Calculated properties

We ran RPBE on platinum palladium nickel silicide (PtPdNi$_{2}$Si$_{4}$) (Pm) (under uniaxial strain of +0.75% in the [010] direction) and found that its theoretical electronic band gap is 0.00 eV.

When lithium carbide (LiC) (Immm) (+3% isotropic strain within the (001) plane) is calculated with HSE06@PBE, the theoretical electronic band gap is 4.72 eV.